First-principles data

At the vdW-DF2 level, rhombohedral Sr5Al9 in R-3m shows a mean density of states in a window of roughly ±0.4 eV centred on EF of 0.450 states/eV per atom.